Compound & Space group & Functional & SR exact-exchange weight from optimal tuning [%] & ⟨r²⟩ − ⟨r⟩² of the Wannier function used for tuning [Å²] \\
\hline
triclinic Ag$_{9}$Ge$_{2}$O$_{8}$(NO$_{3}$) & P1 & an optimally tuned hybrid (PBE-based) & 39.2 & 0.77 \\
cubic Sr$_{2}$AlNbO$_{6}$ & Fm$\bar{3}$m & an optimally tuned hybrid (PBE-based) & 25.5 & 1.22 \\
Sr2Hf3O8 & C2/m & an optimally tuned hybrid (PBE-based) & 28.1 & 1.10 \\
orthorhombic Ca$_{3}$AlAs$_{3}$ & Pnma & an optimally tuned hybrid (PBE-based) & 32.7 & 3.20 \\
ZnCN2 & I-42d & an optimally tuned hybrid (PBE-based) & 30.2 & 1.20 \\
orthorhombic OsSi$_{2}$ & Cmce & an optimally tuned hybrid (PBE-based) & 8.9 & 2.28 \\
In3GaP4 & I-42m & an optimally tuned hybrid (PBE-based) & 22.0 & 3.71 \\
hexagonal Na$_{3}$Sr$_{3}$GaP$_{4}$ & P6$_{3}$mc & an optimally tuned hybrid (PBE-based) & 25.4 & 3.28 \\
orthorhombic SrB$_{4}$O$_{7}$ & Pmn2$_{1}$ & an optimally tuned hybrid (PBE-based) & 35.5 & 0.86 \\
monoclinic LaCuTeS & P2$_{1}$/c & an optimally tuned hybrid (PBE-based) & 29.3 & 3.54 \\
cubic La$_{2}$Sn$_{2}$O$_{7}$ & Fd$\bar{3}$m & an optimally tuned hybrid (PBE-based) & 24.2 & 1.19 \\
monoclinic Sr$_{2}$Zn$_{2}$As$_{3}$ & C2/m & an optimally tuned hybrid (PBE-based) & 24.9 & 3.69 \\
trigonal GeAs$_{4}$Se$_{7}$ & P$\bar{3}$m1 & an optimally tuned hybrid (PBE-based) & 19.4 & 5.65 \\
monoclinic SrGa$_{2}$O$_{4}$ & P2$_{1}$/c & an optimally tuned hybrid (PBE-based) & 28.5 & 1.07 \\
monoclinic Na$_{4}$Sn$_{3}$S$_{8}$ & C2/c & an optimally tuned hybrid (PBE-based) & 35.5 & 2.07 \\
orthorhombic SrBi$_{2}$Te$_{4}$ & Pnma & an optimally tuned hybrid (PBE-based) & 27.3 & 3.73 \\